Calculations on hexagonal Sc2NF2Br (space group P-6m2) with PBEsol yield a volume of 14.5 Å³/atom.
Calculations on hexagonal LiGd2ZnIn2 (space group P-6m2) with PBE yield a volume of 24.0 Å³/atom.